A sheet of Sb2Te3 (Pnma) (2 layers) was studied in PBE0@PBE, where its calculated E_g (direct) equals 1.549 eV.

Within LDA, 2H-AgCoO2 (P63/mmc, No. 194) (remark: doubtful: the gap is so narrow that the bands may be crossed or inverted) is found to have a calculated E_g (direct) of 0.234 eV.